intermetallic ScRhZn (No. 62)
functional: DFT-r2SCAN
energy of formation: -0.73 eV/atom

tantalum vanadium carbide (TaV5C4) (No. 12)
functional: DFT-r2SCAN
energy of formation: -0.53 eV/atom

BaPbSi2O6 (P21)
functional: DFT-r2SCAN
energy of formation: -2.80 eV/atom

Ba2TiO4 (dibarium titanate) (No. 139)
functional: r2SCAN+rVV10
energy of formation: -3.35 eV/atom
expt.: Ba2TiO4 (monoclinic, P21/c): formation enthalpy = -2233.4 kJ/mol (298 K)

yttrium bismuth telluride (YBiTe3) (No. 160)
functional: HSE06+D3
energy of formation: -0.95 eV/atom

intermetallic TiPd3Al (No. 63)
functional: DFT-r2SCAN
energy of formation: -0.76 eV/atom

intermetallic CaIn2 (No. 194)
functional: DFT-r2SCAN
energy of formation: -0.59 eV/atom

O4SiSn (No. 63)
functional: DFT-r2SCAN
energy of formation: -2.33 eV/atom

AsBeCa2P (No. 36)
functional: r2SCAN+rVV10
energy of formation: -1.10 eV/atom

dysprosium tantalum germanide (Dy2Ta3Ge4) (No. 62)
functional: DFT-r2SCAN
energy of formation: -0.73 eV/atom

strontium titanium oxide (Sr3TiO5) (No. 140)
functional: DFT-r2SCAN
energy of formation: -3.21 eV/atom

Cu3GaS4 (Pmn21)
functional: DFT-r2SCAN
energy of formation: -0.50 eV/atom

neodymium iridium silicide (Nd3IrSi2) (No. 62)
functional: DFT-r2SCAN
energy of formation: -0.85 eV/atom

Sc3Rh4Cu (R-3m)
functional: DFT-r2SCAN
energy of formation: -0.84 eV/atom

titanium iron silicide (Ti3Fe2Si3) (No. 193)
functional: DFT-r2SCAN
energy of formation: -0.61 eV/atom

Ag7B8InO32Zn16 (No. 121)
functional: r2SCANh
energy of formation: -1.65 eV/atom

Ag2HgSnSe2S2 (C2)
functional: HSE06+D3
energy of formation: -0.29 eV/atom

LuAgS2 (I41/amd)
functional: r2SCAN+rVV10
energy of formation: -1.50 eV/atom

magnesium cadmium sulfide (Mg3CdS4) (No. 65)
functional: r2SCAN+rVV10
energy of formation: -1.45 eV/atom

FeAlSi (I4mm)
functional: DFT-r2SCAN
energy of formation: -0.23 eV/atom

antiperovskite CSc3Sn
functional: DFT-r2SCAN
energy of formation: -0.90 eV/atom

GaGeO2 (R-3m)
functional: DFT-r2SCAN
energy of formation: -1.46 eV/atom

Ir2MoO24Sr7Ti6 (No. 1)
functional: DFT-r2SCAN
energy of formation: -2.94 eV/atom

Mg8Cu16H (Cm), no spin
functional: DFT-r2SCAN
energy of formation: -0.11 eV/atom

indium niobium oxide (InNbO3) (No. 148)
functional: DFT-HSE06
energy of formation: -2.16 eV/atom

AlTe (aluminium monotelluride) (No. 164)
functional: r2SCAN+rVV10
energy of formation: -0.43 eV/atom

tantalum selenide (Ta2Se) (No. 129)
functional: DFT-r2SCAN
energy of formation: -0.53 eV/atom

As6BiK3Se12 (No. 147)
functional: r2SCAN+rVV10
energy of formation: -0.50 eV/atom

PrCrThN3 (Imm2)
functional: r2SCAN+rVV10
energy of formation: -1.52 eV/atom

Bi2Ge3O9 (No. 176)
functional: DFT-r2SCAN
energy of formation: -1.65 eV/atom

Ruddlesden–Popper K2O7SrTa2
functional: DFT-r2SCAN
energy of formation: -3.01 eV/atom

intermetallic SrCa3Pt (No. 57)
functional: DFT-r2SCAN
energy of formation: -0.49 eV/atom